{"formula": "bilayer of GaSe-type Ga2SSe (Se-Ga-Ga-S from the bottom) on HfS2 in AbC BccB stacking", "case": "anion positions in capital letters, lowest plane first, strained to remove the lattice mismatch", "xc": "r2SCAN+rVV10", "remark": "not checked against measurements", "vacuum-aligned VBM (upper-side vacuum as zero, at 0.21 of the Γ-to-K path) [eV]": -6.320, "contribution of layer 1 from the bottom to the valence band maximum [%]": 9, "contribution of layer 2 from the bottom to the valence band maximum [%]": 91, "E_CBM(M) − E_vac (top side) [eV]": -5.284, "CBM weight on layer 1 from the bottom [%]": 99, "CBM weight on layer 2 from the bottom [%]": 1}
{"formula": "α-In2Se3-type Al2S2Se monolayer ordered S-Al-S-Al-Se upward", "case": "reversed form (fourfold metal above) on the polar form's lattice, polar form being the one with its fourfold metal below", "xc": "DFT (LDA)", "remark": "not checked against measurements", "valence-band maximum (VBM) vs. vacuum above the slab [eV]": -5.341, "CB edge position vs. top vacuum level [eV]": -3.098}
{"formula": "α-In2Se3-structured bilayer In2Te3 with cation coordination 4-6-6-4 and site sequence AbBcA BaCcB from bottom to top", "case": "stacking sequence read from the bottom up, capital letters denote anions", "xc": "HSE06 on r2SCAN+rVV10 geometries", "remark": "not checked against measurements; a layer's own planes slip at some shifts, so it may keep its form only by symmetry", "E_VBM − E_vac(top) at 0.33 of the way from Γ to M [eV]": -4.851, "contribution of layer 1 from the bottom to the valence band maximum [%]": 62, "contribution of layer 2 from the bottom to the valence band maximum [%]": 38, "conduction band minimum at Γ relative to the top vacuum level [eV]": -3.785, "CBM weight on layer 1 from the bottom [%]": 46, "CBM weight on layer 2 from the bottom [%]": 54}
{"formula": "bilayer of HfSSe (S-Hf-Se from the bottom) on HfSSe (Se-Hf-S from the bottom) in AcB CaB stacking", "case": "stacking sequence read from the bottom up, capital letters denote anions", "xc": "optB86b-vdW", "remark": "not checked against measurements", "valence-band maximum (VBM) vs. vacuum above the slab [eV]": -5.857, "CB edge position vs. top vacuum level [eV]": -5.212}
{"formula": "a bilayer of WSiGeN4 (N-Ge-N-W-N-Si-N from the bottom) on WSi2N4 in AbBcBbA CaAbAaC stacking", "case": "sites lettered from the bottom, anions in capitals, strained to a common lattice", "xc": "rev-vdW-DF2 with spin-orbit coupling", "remark": "not checked against measurements", "Ev(Γ) vs. top-surface vacuum level [eV]": -4.823, "contribution of layer 1 from the bottom to the valence band maximum [%]": 98, "contribution of layer 2 from the bottom to the valence band maximum [%]": 2, "CBM energy at the K point referenced to the top-surface vacuum level [eV]": -3.452, "CBM weight on layer 1 from the bottom [%]": 0.00, "CBM weight on layer 2 from the bottom [%]": 100}
{"formula": "bilayer van der Waals heterostructure of MgCl2 on PtS2 in the antiparallel AbC AcB configuration", "case": "anion positions in capital letters, lowest plane first, strained to remove the lattice mismatch", "xc": "DFT (LDA)", "remark": "not checked against measurements", "valence-band maximum (VBM) vs. vacuum above the slab [eV]": -6.247, "CB edge position vs. top vacuum level [eV]": -4.527}
{"formula": "bilayer van der Waals heterostructure of MgCl2 on ZrS2 in the antiparallel AbC AcB configuration", "case": "anion positions in capital letters, lowest plane first, strained to remove the lattice mismatch", "xc": "optB86b-vdW", "remark": "not checked against measurements", "valence-band maximum (VBM) vs. vacuum above the slab [eV]": -6.452, "CB edge position vs. top vacuum level [eV]": -5.375}
{"formula": "bilayer of PtSSe (Se-Pt-S from the bottom) on H-MoTe2 in AbA BcA stacking", "case": "anion positions in capital letters, lowest plane first, strained to remove the lattice mismatch", "xc": "rev-vdW-DF2 with spin-orbit coupling", "remark": "not checked against measurements", "vacuum-aligned VBM (upper-side vacuum as zero, at 0.20 of the Γ-to-K path) [eV]": -5.975, "contribution of layer 1 from the bottom to the valence band maximum [%]": 62, "contribution of layer 2 from the bottom to the valence band maximum [%]": 38, "conduction band minimum at 0.73 of the way along Γ–K relative to the top vacuum level [eV]": -5.104, "CBM weight on layer 1 from the bottom [%]": 21, "CBM weight on layer 2 from the bottom [%]": 79}
{"formula": "monolayer GaSe-type AlSe on a polar α-In2Se3-type Ga2Se3 monolayer", "case": "(1×1)/(1×1) supercell, polar-layer lattice strained to fit, out-of-plane dipole of the polar layer away from the GaSe-type AlSe on its sixfold side", "xc": "rev-vdW-DF2", "remark": "not checked against measurements", "valence-band maximum (VBM) vs. vacuum above the slab [eV]": -5.882, "CB edge position vs. top vacuum level [eV]": -4.933}
{"formula": "AbbA BccB-stacked GaSe-type In2SeTe bilayer, upper layer Se-In-In-Te and lower layer Te-In-In-Se from the bottom", "case": "stacking sequence read from the bottom up, capital letters denote anions", "xc": "rev-vdW-DF2 with spin-orbit coupling", "remark": "not checked against measurements", "Ev(Γ) vs. top-surface vacuum level [eV]": -5.168, "contribution of layer 1 from the bottom to the valence band maximum [%]": 100, "contribution of layer 2 from the bottom to the valence band maximum [%]": 0.00, "conduction band minimum at Γ relative to the top vacuum level [eV]": -4.554, "CBM weight on layer 1 from the bottom [%]": 44, "CBM weight on layer 2 from the bottom [%]": 56}
{"formula": "a 6-layer stack of WS2 in AbA CaC AbA BcB CaC AbA stacking", "case": "sites lettered from the bottom, anions in capitals", "xc": "DFT (LDA)", "remark": "not checked against measurements", "valence-band maximum (VBM) vs. vacuum above the slab [eV]": -5.395, "CB edge position vs. top vacuum level [eV]": -4.558}
{"formula": "5-layer stack of H-MoTe2 in AbA BcB CaC BcB AbA stacking", "case": "stacking sequence read from the bottom up, capital letters denote anions", "xc": "DFT (LDA)", "remark": "not checked against measurements", "valence-band maximum (VBM) vs. vacuum above the slab [eV]": -4.901, "CB edge position vs. top vacuum level [eV]": -4.141}
{"formula": "SnS-type monolayer of Sn2SSe (Sn and S above, Sn and Se below)", "case": "relaxed from a polar start", "xc": "r2SCAN+rVV10", "remark": "not checked against measurements", "minus the ionisation energy measured to the vacuum above, at 0.78 of the way from Γ to X [eV]": -4.760, "conduction band minimum at 0.85 of the way along Γ–Y relative to the top vacuum level [eV]": -3.203}
{"formula": "antiparallel bilayer of H-WTe2 on ZrS2 in AbC AcA stacking", "case": "anion positions in capital letters, lowest plane first, strained to remove the lattice mismatch", "xc": "r2SCAN+rVV10", "remark": "not checked against measurements; rough, as the gap is nearly or fully closed", "vacuum-aligned VBM at K (upper-side vacuum) [eV]": -4.959, "contribution of layer 1 from the bottom to the valence band maximum [%]": 0.00, "contribution of layer 2 from the bottom to the valence band maximum [%]": 100, "E_CBM(M) − E_vac (top side) [eV]": -4.966, "CBM weight on layer 1 from the bottom [%]": 98, "CBM weight on layer 2 from the bottom [%]": 2}
{"formula": "AbbA CbbC-stacked GaSe-type Ga2SSe bilayer, upper layer S-Ga-Ga-Se and lower layer Se-Ga-Ga-S from the bottom", "case": "stacking sequence read from the bottom up, capital letters denote anions", "xc": "rev-vdW-DF2", "remark": "not checked against measurements", "valence-band maximum (VBM) vs. vacuum above the slab [eV]": -5.754, "CB edge position vs. top vacuum level [eV]": -4.125}
{"formula": "a bilayer of GaSe-type GaInS2 (S-In-Ga-S from the bottom) on GaSe in AbbA BaaB stacking", "case": "sites lettered from the bottom, anions in capitals, strained to a common lattice", "xc": "HSE06 on r2SCAN+rVV10 geometries", "remark": "not checked against measurements", "vacuum-aligned VBM (upper-side vacuum as zero, at 0.17 of the Γ-to-K path) [eV]": -5.869, "contribution of layer 1 from the bottom to the valence band maximum [%]": 85, "contribution of layer 2 from the bottom to the valence band maximum [%]": 15, "conduction band minimum at Γ relative to the top vacuum level [eV]": -3.890, "CBM weight on layer 1 from the bottom [%]": 5, "CBM weight on layer 2 from the bottom [%]": 95}
{"formula": "a 4-layer stack of WSi2N4 in AbBcBbA BcCaCcB CaAbAaC BcCaCcB stacking", "case": "sites lettered from the bottom, anions in capitals", "xc": "rev-vdW-DF2 with spin-orbit coupling", "remark": "not checked against measurements", "Ev(Γ) vs. top-surface vacuum level [eV]": -5.220, "contribution of layer 1 from the bottom to the valence band maximum [%]": 90, "contribution of layer 2 from the bottom to the valence band maximum [%]": 10, "contribution of layer 3 from the bottom to the valence band maximum [%]": 0.00, "contribution of layer 4 from the bottom to the valence band maximum [%]": 0.00, "CBM energy at the K point referenced to the top-surface vacuum level [eV]": -3.459}
{"formula": "a 6-layer stack of BN in Ab Ca Ab Ca Ab Bc stacking", "case": "sites lettered from the bottom, anions in capitals", "xc": "DFT (LDA)", "remark": "not checked against measurements", "valence-band maximum (VBM) vs. vacuum above the slab [eV]": -5.878, "CB edge position vs. top vacuum level [eV]": -1.781}
{"formula": "a parallel bilayer of GaSe in AbbA BccB stacking", "case": "at -2% biaxial strain, sites lettered from the bottom, anions in capitals", "xc": "rev-vdW-DF2 with spin-orbit coupling", "remark": "not checked against measurements", "vacuum-aligned VBM (upper-side vacuum as zero, at 0.14 of the Γ-to-K path) [eV]": -5.743, "contribution of layer 1 from the bottom to the valence band maximum [%]": 49, "contribution of layer 2 from the bottom to the valence band maximum [%]": 51, "conduction band minimum at Γ relative to the top vacuum level [eV]": -3.954, "CBM weight on layer 1 from the bottom [%]": 51, "CBM weight on layer 2 from the bottom [%]": 49}
{"formula": "α-In2Se3-type In2Se2Te monolayer ordered Se-In-Se-In-Te upward", "case": "reversed form (fourfold metal above) on the polar form's lattice, polar form being the one with its fourfold metal below", "xc": "DFT-r2SCAN", "remark": "not checked against measurements", "valence-band maximum (VBM) vs. vacuum above the slab [eV]": -5.301, "CB edge position vs. top vacuum level [eV]": -3.558}
{"formula": "a parallel bilayer of CdI2-type ZnBr2 on GaSe in AbbA BcA stacking", "case": "sites lettered from the bottom, anions in capitals, strained to a common lattice", "xc": "rev-vdW-DF2 with spin-orbit coupling", "remark": "not checked against measurements", "vacuum-aligned VBM (upper-side vacuum as zero, at 0.21 of the Γ-to-K path) [eV]": -5.887, "contribution of layer 1 from the bottom to the valence band maximum [%]": 94, "contribution of layer 2 from the bottom to the valence band maximum [%]": 6, "conduction band minimum at Γ relative to the top vacuum level [eV]": -4.093, "CBM weight on layer 1 from the bottom [%]": 74, "CBM weight on layer 2 from the bottom [%]": 26}
{"formula": "HfSSe (S/Hf/Se, bottom to top) atop monolayer ZrS2, AbC BaC stacking", "case": "anion positions in capital letters, lowest plane first, strained to remove the lattice mismatch", "xc": "rev-vdW-DF2", "remark": "not checked against measurements", "valence-band maximum (VBM) vs. vacuum above the slab [eV]": -5.901, "CB edge position vs. top vacuum level [eV]": -5.504}
{"formula": "a bilayer of PtSSe (S-Pt-Se from the bottom) on PtS2 in AbC AcB stacking", "case": "sites lettered from the bottom, anions in capitals, strained to a common lattice", "xc": "rev-vdW-DF2 with spin-orbit coupling", "remark": "not checked against measurements", "vacuum-aligned VBM (upper-side vacuum as zero, at 0.25 of the Γ-to-K path) [eV]": -5.136, "contribution of layer 1 from the bottom to the valence band maximum [%]": 45, "contribution of layer 2 from the bottom to the valence band maximum [%]": 55, "conduction band minimum at 0.77 of the way along Γ–K relative to the top vacuum level [eV]": -4.386, "CBM weight on layer 1 from the bottom [%]": 12, "CBM weight on layer 2 from the bottom [%]": 88}
{"formula": "bilayer of GaSe-type GaInTe2 (Te-Ga-In-Te from the bottom) in AbbA BccB stacking", "case": "stacking sequence read from the bottom up, capital letters denote anions", "xc": "rev-vdW-DF2", "remark": "not checked against measurements", "valence-band maximum (VBM) vs. vacuum above the slab [eV]": -5.271, "CB edge position vs. top vacuum level [eV]": -4.510}